Calculations on wurtzite GaN co-doped with Sr (12.5% of cation sites) and Ge (12.5% of cation sites) (fully relaxed, one Ga$_{36}$Sr$_6$Ge$_6$N$_{48}$ SQS, uniform switching through the layered hexagonal (P6_3/mmc) structure) with r2SCAN+rVV10 (remark: this method missed its lab check; real films switch at far lower fields) yield an intrinsic E$_c$ from the steepest slope of the path (forward) of 44.2 MV/cm and an intrinsic E$_c$ from the steepest slope of the path (backward) of 44.6 MV/cm.